Computed values

* low-density a-InGaZnO4 model with ρ = 5.53 g·cm⁻³, Zn atom (bonded to 4 O; 3.74 Å from the defect) at interstitial H (charge -1; as a hydroxyl; nearest metals Ga at 2.3 Å, Zn at 2.4 Å, Zn at 2.7 Å, Ga at 2.8 Å and In at 2.9 Å): LAK on r2SCAN geometries (remark: such values missed their lab check; a learned potential made the glass; metals trap two of the electrons, and in HSE06 such forms are almost never as stable as charge +1) quadrupole coupling C_Q of ⁶⁷Zn 24.0 MHz
* amorphous ternary oxide containing indium and zinc in a mole ratio of 1 to 3, Zn atom (bonded to 4 O; 3.23 Å from the defect) at interstitial H (charge -1; as H on metal; nearest metals Zn at 1.7 Å, Zn at 1.7 Å, Zn at 2.6 Å, In at 3.0 Å and Zn at 3.1 Å): LAK on r2SCAN geometries (remark: such values missed their lab check; a learned potential made the glass; usually not the lowest form at this charge; includes a lasting rearrangement of the glass) quadrupole coupling C_Q of ⁶⁷Zn 21.4 MHz
* a-In–Ga–Zn–O with cation ratio In:Ga:Zn = 1:1:4, Zn atom (bonded to 4 O; 3.01 Å from the defect) at an O vacancy holding one H (charge +1; as H on metal; the missing O was bonded to 1 In and 2 Zn; nearest metals Zn at 1.8 Å, In at 2.0 Å, Zn at 3.0 Å, Zn at 3.1 Å and Ga at 3.1 Å): HSE06 on r2SCAN geometries (remark: such values missed their lab check; a learned potential made the glass) quadrupole coupling C_Q of ⁶⁷Zn 25.7 MHz